Calculated properties

## beta-ZnMoO4, Se(Zn), site fraction 1/4
hybrid DFT (HSE06) results
remark: doubtful: two programs disagree under PBEsol
theoretical largest Eg near the Fermi energy: 1.956 eV
theoretical gap between the highest occupied and lowest unoccupied levels: 1.956 eV
maximum site-projected spin moment: 0.499 μ_B
experimental value: undoped ZnMoO4 (wolframite, P2/c): band gap 3.22 eV